Computed values

At the PBEsol level, MnFeCo3Ni3 (space group P4mm) (-1% uniaxial strain along [110]) shows a net moment of 1.3 μB per atom.
At the GW (G₀W₀@PBE) level, ordered Hf₀.₅Zr₀.₅O₂ (space group No. 7) shows a calculated smallest direct gap of 5.767 eV.